Computed values

PBEsol on r²SCAN+rVV10 geometries run on substrate-free ZrO2 film 8 cation layers thick, cut parallel to the (100) plane of the tetragonal P42/nmc crystal, Miller indices referred to a 3.6 × 3.6 × 5.2 Å cell, 3 H2O adsorbed per 37 Å² surface cell on each side (remark: the same calculation in r2SCAN+rVV10 missed its lab check; rough, as the bare film leaves this phase) finished: adsorption energy per H2O relative to the bare film (negative if favorable) = -1.132 eV
r²SCAN on r²SCAN+rVV10 geometries run on slab model of the orthorhombic Pca21 HfO2 (001) surface (free-standing, 6 cation layers), polar along c, F⁻ addition (positive face) paired with O-to-F exchange (negative face), 1 of each per cell, in-plane area 26 Å² (remark: not checked against measurements; rough, as the bare film leaves this phase) finished: formation energy per surface charge pair from the bare film and HF, with H2O as byproduct (negative values are favorable) = -1.360 eV
one-shot HSE06 on r²SCAN+rVV10 orbitals and geometries run on slab model of the orthorhombic Pca21 Hf0.5Zr0.5O2 (001) surface (free-standing, 6 cation layers), polar axis c, Hf and Zr in alternate planes, with 1 × (3 O replaced by 2 N) on each face per 26 Å² cell, faces named by its polarization as cut (remark: not checked against measurements; the film left that phase as it relaxed, and what it became depends on the search; rough, as the bare film leaves this phase) finished: energy to replace 3 O of the bare film with 2 N, using NH3 and producing H2O (negative if favored) = 5.167 eV